metal-ferroelectric-metal stack of (001)-oriented P4mm BaTiO3 and Au(001) electrodes at zero bias, 17 cation planes thick, ending in BaO, fcc Au strained to fit the film, abrupt single-domain model, at the interface that the polarization points away from by r²SCAN+rVV10 (remark: not checked against measurements) => number of contacts from film O to electrode Au, normalized by interface area 6.4 per nm², shortest O(film)–Au(electrode) distance 2.29 Å, average contact length d_avg from oxygen in the film to gold in the electrode 2.29 Å, number of contacts from film Ba to electrode Au, normalized by interface area 31.8 per nm², shortest Ba(film)–Au(electrode) distance 3.12 Å, average contact length d_avg from barium in the film to gold in the electrode 3.61 Å